Simulation summary

* non-crystalline In-Ga oxide of metal composition In:Ga = 2:1, Ga atom (bonded to 5 O at 1.90 to 2.23 Å), non-defective cell, melt-quench realization 2: LAK on r²SCAN geometries (remark: such values missed their lab check; a learned potential made the glass) ⁷¹Ga quadrupole coupling constant (C_Q) 9.6 MHz
* In$_{2}$O$_{3}$ (Ia-3) doped on In sites at an atomic ratio W/(W + In) = 6.25% (1.9×10²¹ cm⁻³), ordered array of neutral impurities, 6 nearest-neighbor O, pure host's r2SCAN lattice, local symmetry 2, spin-orbit coupling neglected: TASK on r²SCAN geometries (remark: not checked against measurements; another form is close in energy, and other methods may prefer it; one dopant per cell can't show mixed charge states) number of free electrons donated by each dopant atom 1
* SiI$_{2}$CH$_{3}$(ads) → CH$_{3}$(ads) + SiI$_{2}$(ads) on Si-terminated t-WSi$_{2}$(112): rev-vdW-DF2 (remark: this method missed its lab check; only an estimate, as no saddle converged) activation energy (E$_{a}$) relative to the adsorbed reactant state 0.95 eV
* the gas-phase dissociative electron attachment e⁻ + SiCp → Si + Cp⁻: ωB97M-V//ωB97X-D3(BJ) (remark: not checked against measurements) reaction threshold energy from thermochemistry at 0 K 1.30 eV
* benzene adsorbed on α-cristobalite SiO2(101) with 4.9 single silanols per nm², coverage 0.61 × 10¹⁴ cm⁻², molecular state: RPBE-D3//r²SCAN+rVV10 (remark: the same calculation in r2SCAN+rVV10 missed its lab check) adsorption energy (negative if bound) -0.52 eV
* indium-doped wurtzite AlN (8.33% of cation sites), fully relaxed, single Al$_{44}$In$_{4}$N$_{48}$ SQS: GGA-PBEsol (remark: the same calculation in r2SCAN+rVV10 missed its lab check) kt2 (electromechanical coupling) 6.7 %
* second saddle point along the reaction path for Zr–O bond rupture by HCl in water-solvated ZrF$_{3}$-OZr(OH)$_{3}$ (cluster model for ZrO$_{2}$), 3 further explicit waters, etchant at 1 mol/L, its parts already together, a path on which the metal first binds the new group; at this point: Zr-O breaks: ωB97M-V/SMD//B3LYP-D4 Wiberg bond index of the Zr–O bond to the leaving group 0.06, charge of the central Zr in Knizia's intrinsic atomic orbital scheme 1.82 e, IAO charge on the leaving O -0.84 e
* gas-phase reaction ZnCl(NH2) → ZnCl + NH2: a collision-limit estimate on ωB97M(2)//PBE0-D3(BJ) (remark: not checked against measurements) log10 of an upper bound on the high-pressure rate constant in s⁻¹ at 200 °C -21.0, log10 of an upper bound on the high-pressure rate constant in s⁻¹ at 300 °C -14.3, log10 of an upper bound on the high-pressure rate constant in s⁻¹ at 400 °C -9.6
* TiN (titanium mononitride) (space group No. 225), isolated 1.48 nm thick (100) slab, 7-atomic-layer film with current flowing along [011] at 300 K: RPBE on rescaled r²SCAN geometries (remark: not checked against measurements) width-normalized ballistic conductance at ΔE$_{F}$ = -0.2 eV 20.7 G₀/nm, width-normalized ballistic conductance at ΔE$_{F}$ = -0.1 eV 22.2 G₀/nm, width-normalized ballistic conductance at ΔE$_{F}$ = +0.1 eV 25.4 G₀/nm, width-normalized ballistic conductance at ΔE$_{F}$ = +0.2 eV 27.0 G₀/nm
* SiH$_{2}$I$_{2}$ adsorbed on H-terminated Ge(100)-(2×1) with one H per dimer atom, coverage 0.78 × 10¹⁴ cm⁻², molecular state: rev-vdW-DF2//r²SCAN+rVV10 (remark: not checked against measurements) adsorption energy (negative if bound) -0.37 eV
* N$_{2}$ on pristine cubic (bixbyite) Y$_{2}$O$_{3}$(111), coverage 0.52 × 10¹⁴ cm⁻², molecular state: HSE06-D3//r²SCAN+rVV10 adsorption energy (negative if bound) -0.30 eV
* indium(III) antimonide-I, interstitial Cr: r²SCAN+rVV10 (remark: a lower state may be missing) number of unpaired electrons (q = +1) 5, local magnetic moment on the Cr atom in charge state +1, within its PAW sphere 3.76 μB
* Cl replacing Si at the coincidence interface between Si-terminated CoSi$_{2}$(111) and Si-terminated 3C-SiC(111), most stable site, solute coverage 1 atom per 1.10 nm², 9:13 coincidence cell, 13.9° rotation, SiC strained 1.5% and 1.5%: r²SCAN (remark: an idealized interface, with no sites tried inside the SiC) shortest Cl-Si distance from the solute 2.19 Å, shortest Cl-Co distance from the solute 2.27 Å, shortest Cl-C distance from the solute 3.01 Å, atoms-in-molecules (AIM) charge of the Cl solute atom -0.76 e, m$_{Hirshfeld}$ of the Cl solute 0.00 μB, V$_{Voronoi}$ of the Cl solute 15.9 Å³
* (001) silicon with Hf$_{0.5}$Zr$_{0.5}$O$_{2}$ over an interlayer of SiO$_{2}$, model's 13 Si atoms bonded to four O in the amorphous SiO2 on the channel's upper face in a stack: PBEsol on HSE06 geometries (remark: atoms' shifts narrowly missed their lab check; one small model of the interface; the frozen core made Si's shifts 12% too large in test molecules; includes this model's interface dipole) ⟨ΔE$_{B}$⟩ of Si 2p (initial state, zero at the mean line inside the Si) 1.39 eV, min. initial-state Si 2p CLS (vs. Si interior average) 0.96 eV, highest Si 2p binding energy shift in the initial-state approximation, referenced to the average inside the silicon 1.81 eV
* C$_{2}$H$_{4}$ adsorbed on the Ir(111) surface: rev-vdW-DF2 ΔE$_{ZPE}$ upon adsorption 0.06 eV, Bader charge on the adsorbate (net) -0.10 e, work function change upon adsorption at one adsorbate per 1.03 nm² -0.42 eV, harmonic ν$_{max}$ of the adsorbate 3033 cm^-1
* a-InGaZnO$_{4}$ at a low density of 5.53 g/cm³, O atom (bonded to 1 Ga and 3 Zn; 3.10 Å from the defect) at an O vacancy (charge +2; the missing O was bonded to 1 In, 1 Ga and 1 Zn; nearest metals Zn at 2.4 Å, In at 2.5 Å, Ga at 2.7 Å, Zn at 3.0 Å and In at 3.2 Å): LAK on r²SCAN geometries (remark: such values missed their lab check; a learned potential made the glass) ¹⁷O quadrupole coupling constant (C_Q) -2.26 MHz